Within HSE06 (partly with r2SCAN force constants) + T-matrix and Boltzmann transport, Cr_In in ZnInGaO4 (indium gallium zinc oxide) in R3m (ordered supercell, charge state 0, 3 unpaired spins, 1E+20 defects/cc, isotropic average) (remark: the same calculation in r2SCAN missed its lab check; leaves out scattering by the defect's spin or reorientation; the real, disordered material conducts heat much less well; probably a little high, from the phonon mesh) is found to have a relative reduction in κ_ph (300 K) of 5.9 % and an additional thermal resistivity at 300 K of 2.5 m K/kW. As_Al in wurtzite aluminum nitride in P6_3mc (direction-averaged, at a neutral defect density of 1e20 cm^-3) was studied in HSE06 (partly with r2SCAN force constants) + T-matrix and Boltzmann transport (remark: the same calculation in r2SCAN missed its lab check), where its relative reduction in κ_ph (300 K) equals 65 % and its additional thermal resistivity at 300 K equals 5.5 m K/kW. As on Hf's site in monoclinic HfO2 in P21/c (charge -1, no free-carrier scattering, 1e20 defects/cm³, averaged over directions) was studied in PBEsol (partly with r2SCAN force constants) + T-matrix and Boltzmann transport (remark: the same calculation in r2SCAN missed its lab check on dopants that give free carriers; the defect's scattering is probably a little low; the host's anharmonic force constants fit less well than usual), where its relative reduction in κ_ph (300 K) equals 9.1 % and its additional thermal resistivity at 300 K equals 7.6 m K/kW. Be_In in c-indium oxide (1×10²⁰ cm⁻³ of Be_In defects with charge -1, C2 host site, relaxed off-site configuration, phonon scattering by free carriers ignored) was studied in HSE06 (partly with r2SCAN force constants) + T-matrix and Boltzmann transport (remark: the same calculation in r2SCAN missed its lab check on dopants that give free carriers; the defect's scattering is probably a little low), where its relative reduction in κ_ph (300 K) equals 14 % and its additional thermal resistivity at 300 K equals 13 m K/kW. Within PBEsol (partly with r2SCAN force constants) + T-matrix and Boltzmann transport, Ni_i in cubic aluminum arsenide (1 × 10²⁰ neutral defects per cubic centimeter) (remark: the same calculation in r2SCAN missed its lab check; rough, as an atom is too loosely held to be harmonic) is found to have a relative reduction in κ_ph (300 K) of 59 % and an additional thermal resistivity at 300 K of 21 m K/kW. W_Si in zinc-blende Ge0.5Si0.5 in F-43m (ordered configuration, charge state 0, spin S = 2/2, n_def = 1 × 10²⁰ cm⁻³) was studied in HSE06 (partly with r2SCAN force constants) + T-matrix and Boltzmann transport (remark: the same calculation in r2SCAN missed its lab check; leaves out scattering by the defect's spin or reorientation; from a small supercell, whose images affect the defect strongly; the real, disordered material conducts heat much less well), where its relative reduction in κ_ph (300 K) equals 72 % and its additional thermal resistivity at 300 K equals 19 m K/kW. The O vacancy in MgO (magnesium oxide) in Fm-3m (1 × 10²⁰ neutral defects per cubic centimeter) was studied in HSE06 (partly with r2SCAN force constants) + T-matrix and Boltzmann transport (remark: the same calculation in r2SCAN missed its lab check; the change in the bonds probably reaches beyond the atoms calculated; a lower structure may have been missed; this charge state may not be the stable one), where its relative reduction in κ_ph (300 K) equals 7.2 % and its additional thermal resistivity at 300 K equals 1.4 m K/kW. As_Ga in monoclinic gallium oxide (octahedral Ga site, neutral charge state, defect concentration 1 × 10²⁰ cm⁻³, directionally averaged) was studied in PBEsol (partly with r2SCAN force constants) + T-matrix and Boltzmann transport (remark: the same calculation in r2SCAN missed its lab check; probably a little high, from the phonon mesh), where its relative reduction in κ_ph (300 K) equals 9.3 % and its additional thermal resistivity at 300 K equals 6.0 m K/kW. Within HSE06 (partly with r2SCAN force constants) + T-matrix and Boltzmann transport, Hf_C in 3C-silicon carbide (neutral, off-site Hf, vacancy–interstitial-like, defect concentration 1×10²⁰ cm⁻³) (remark: the same calculation in r2SCAN missed its lab check; may not be converged in the phonon mesh; from a small supercell, whose images affect the defect strongly) is found to have a relative reduction in κ_ph (300 K) of 77 % and an additional thermal resistivity at 300 K of 6.2 m K/kW. Within PBEsol (partly with r2SCAN force constants) + T-matrix and Boltzmann transport, O_i in zinc-blende gallium phosphide in F-43m (1×10²⁰ cm⁻³ of defects in the -2 charge state, neglecting phonon-carrier scattering) (remark: the same calculation in r2SCAN missed its lab check on dopants that give free carriers; the defect's scattering is probably a little low) is found to have a relative reduction in κ_ph (300 K) of 61 % and an additional thermal resistivity at 300 K of 16 m K/kW. Within r2SCAN + T-matrix and Boltzmann transport, P_B in cubic boron arsenide in F-43m (defect charge +1, spin moment 1 μ_B, 1×10²⁰ defects per cm³, phonon-electron scattering not included) (remark: this method missed its lab check on dopants that give free carriers; leaves out scattering by the defect's spin or reorientation; rough, as its electronic state depends on the k-points) is found to have a relative reduction in κ_ph (300 K) of 92 % and an additional thermal resistivity at 300 K of 7.7 m K/kW. Ta on B's site in BN in F-43m (neutral, 2 unpaired electrons, 1e20 defects/cm³) was studied in HSE06 (partly with r2SCAN force constants) + T-matrix and Boltzmann transport (remark: the same calculation in r2SCAN missed its lab check; leaves out scattering by the defect's spin or reorientation; the force constants are rough), where its relative reduction in κ_ph (300 K) equals 68 % and its additional thermal resistivity at 300 K equals 2.3 m K/kW. Cl_C in diamond (carbon) (defect charge +2, spin moment 1 μ_B, 1×10²⁰ defects per cm³, phonon-electron scattering not included) was studied in PBEsol (partly with r2SCAN force constants) + T-matrix and Boltzmann transport (remark: the same calculation in r2SCAN missed its lab check on dopants that give free carriers; leaves out scattering by the defect's spin or reorientation; from a small supercell, whose images affect the defect strongly; the force constants are rough), where its relative reduction in κ_ph (300 K) equals 81 % and its additional thermal resistivity at 300 K equals 1.9 m K/kW. Bi_Zn in zincite (zinc oxide) (q = +1, defect density 1×10²⁰ cm⁻³, without phonon-carrier scattering, orientational average) was studied in r2SCAN + T-matrix and Boltzmann transport (remark: this method missed its lab check on dopants that give free carriers; the defect's scattering is probably a little low), where its relative reduction in κ_ph (300 K) equals 51 % and its additional thermal resistivity at 300 K equals 22 m K/kW. Within HSE06 (partly with r2SCAN force constants) + T-matrix and Boltzmann transport, Si on As's site in zinc-blende GaAs in F-43m (charge -1, no free-carrier scattering, 1e20 defects/cm³) (remark: the same calculation in r2SCAN missed its lab check on dopants that give free carriers; the defect's scattering is probably a little low) is found to have a relative reduction in κ_ph (300 K) of 15 % and an additional thermal resistivity at 300 K of 3.9 m K/kW. Within PBEsol (partly with r2SCAN force constants) + T-matrix and Boltzmann transport, H_i in rutile tin dioxide in P4_2/mnm (q = +1, defect density 1×10²⁰ cm⁻³, without phonon-carrier scattering, orientational average) (remark: the same calculation in r2SCAN missed its lab check on dopants that give free carriers; the defect's scattering is probably a little low) is found to have a relative reduction in κ_ph (300 K) of 12 % and an additional thermal resistivity at 300 K of 3.5 m K/kW. Fe_Si in β-silicon nitride (charge state -1, 5 unpaired electrons, free-carrier scattering neglected, defect concentration 1 × 10²⁰ cm⁻³, directionally averaged) was studied in HSE06 (partly with r2SCAN force constants) + T-matrix and Boltzmann transport (remark: the same calculation in r2SCAN missed its lab check on dopants that give free carriers; the defect's scattering is probably a little low; leaves out scattering by the defect's spin or reorientation; this method makes the pure crystal's conductivity far too high; a defect's relative effect may be much too large), where its relative reduction in κ_ph (300 K) equals 54 %. Fe_In in zinc-blende indium phosphide (1 × 10^20 defects per cm^3, each with charge -1 and 4 unpaired electrons, no phonon scattering by free carriers) was studied in r2SCAN + T-matrix and Boltzmann transport (remark: this method missed its lab check on dopants that give free carriers; the defect's scattering is probably a little low; leaves out scattering by the defect's spin or reorientation), where its relative reduction in κ_ph (300 K) equals 45 % and its additional thermal resistivity at 300 K equals 13 m K/kW. Ga_In in ZB indium arsenide (1 × 10²⁰ neutral defects per cubic centimeter) was studied in HSE06 (partly with r2SCAN force constants) + T-matrix and Boltzmann transport (remark: the same calculation in r2SCAN missed its lab check), where its relative reduction in κ_ph (300 K) equals 16 % and its additional thermal resistivity at 300 K equals 7.2 m K/kW. Within HSE06 (partly with r2SCAN force constants) + T-matrix and Boltzmann transport, Cu on Al's site in α-Al2O3 in R-3c (charge -2, Cu relaxed off the site, no free-carrier scattering, 1e20 defects/cm³, averaged over directions) (remark: the same calculation in r2SCAN missed its lab check on dopants that give free carriers; the defect's scattering is probably a little low; may not be converged in the phonon mesh) is found to have a relative reduction in κ_ph (300 K) of 27 % and an additional thermal resistivity at 300 K of 9.9 m K/kW. Se_Ge in germanium-I (1 × 10²⁰ neutral defects per cubic centimeter) was studied in r2SCAN + T-matrix and Boltzmann transport (remark: this method missed its lab check; rough, as its electronic state depends on the k-points; sensitive to a small gap between the defect's levels), where its relative reduction in κ_ph (300 K) equals 41 % and its additional thermal resistivity at 300 K equals 12 m K/kW. Ga_In in hexagonal indium nitride (direction-averaged, at a neutral defect density of 1e20 cm^-3) was studied in PBEsol (partly with r2SCAN force constants) + T-matrix and Boltzmann transport (remark: the same calculation in r2SCAN missed its lab check; the host's gap nearly or wholly closes in this functional), where its relative reduction in κ_ph (300 K) equals 35 % and its additional thermal resistivity at 300 K equals 4.8 m K/kW. Within PBEsol (partly with r2SCAN force constants) + T-matrix and Boltzmann transport, F on O's site in wurtzite BeO in P63mc (charge +1, no free-carrier scattering, 1e20 defects/cm³, averaged over directions) (remark: the same calculation in r2SCAN missed its lab check on dopants that give free carriers; the defect's scattering is probably a little low) is found to have a relative reduction in κ_ph (300 K) of 33 % and an additional thermal resistivity at 300 K of 1.3 m K/kW. As on Al's site in zinc-blende AlP in F-43m (charge +2, no free-carrier scattering, 1e20 defects/cm³) was studied in PBEsol (partly with r2SCAN force constants) + T-matrix and Boltzmann transport (remark: the same calculation in r2SCAN missed its lab check on dopants that give free carriers; the defect's scattering is probably a little low), where its relative reduction in κ_ph (300 K) equals 39 % and its additional thermal resistivity at 300 K equals 7.8 m K/kW.